Formula, Space group, System, Functional, Remark, "Distance from the Na atom to its nearest neighbour, O (charge +3) [Å]", Displacement of the Na atom from the lattice site (charge +3) [Å], "Distance from the Na atom to its nearest neighbour, O (charge +2) [Å]", Displacement of the Na atom from the lattice site (charge +2) [Å], "Distance from the Na atom to its nearest neighbour, O (charge +1) [Å]", Displacement of the Na atom from the lattice site (charge +1) [Å]
ZrSiO4, I41/amd, Na on Si's site, r²SCAN, this charge state isn't settled, 2.17, 1.72, 2.02, 1.76, 2.00, 1.64